We ran HSE06 on (NH4)6Rb3Mg7Ru2F27 in #148 and found that its net spin moment is 0.00 Bohr magnetons per atom.
When MnCo3B2 in #42 is calculated with r2SCAN, the atomic volume is 8.9 A^3/atom.
We ran r2SCAN on Y3NiSn2 in #62 (remark: the magnetic order is undecided) and found that its largest site-resolved magnetic moment is 0.10 μB, its saturation magnetic polarisation J_s is 0.06 T and its absolute DOS spin polarization at E_F is 4 %.
When NaBa3CuTe4 in #160 is calculated with HSE06, the calculated band gap is 1.65 eV.
When FeNi12Ga2Sb(2 1 1) surface in #139 is calculated with r2SCAN, the surface energy is 2.07 J/m^2.
We ran r2SCAN on ZrW3Zn(0 0 1) surface in #129 and found that its surface energy is 1.23 J/m^2.
We ran r2SCAN on Pd3Sn2Ge in #62 and found that its net spin moment is 0.00 Bohr magnetons per atom.
We ran r2SCAN on Ni2PtB3 in Cmcm and found that its incompressibility is 271 GPa.
When BaPd2Sn(2 1 0) surface in #62 is calculated with r2SCAN, the surface energy is 0.76 J/m^2.
When NaBa4Lu3H6O6 in #14 is calculated with r2SCAN, the atomic volume is 15.9 A^3/atom.
We ran r2SCAN+rVV10 on Cd30TiSe32 in #215 and found that its incompressibility is 48 GPa.
When Na8(O2)(OH)6 in #2 is calculated with HSE06, the calculated band gap is 4.28 eV.
When W3Ru3C in #227 is calculated with r2SCAN, the mass per unit volume is 15.29 g cm⁻³, the energy relative to competing phases is 217 meV atom⁻¹, the cohesive energy is 7.06 eV atom⁻¹ and the total DOS at the Fermi energy is 0.60 per eV per atom.
We ran r2SCAN on Sc2Co3Ga in #194 (remark: the magnetic order is undecided) and found that its largest site-resolved magnetic moment is 1.68 μB, its saturation magnetic polarisation J_s is 0.49 T, its absolute DOS spin polarization at E_F is 26 % and its energetic preference for ferromagnetism over the lowest-lying alternative ordering is 2 meV per magnetic atom.
When LiCu2P in #194 is calculated with rev-vdW-DF2, the mass per unit volume is 5.32 g cm⁻³, the energy relative to competing phases is 119 meV atom⁻¹ and the total DOS at the Fermi energy is 0.04 per eV per atom.
We ran r2SCAN+rVV10 on the (010) surface of Li2CdGeSe2S2 in Pmn21 (against: water) and found that its semilocal IP is 6.11 eV and its CBM depth below vacuum (semi-local functional) is 3.56 eV.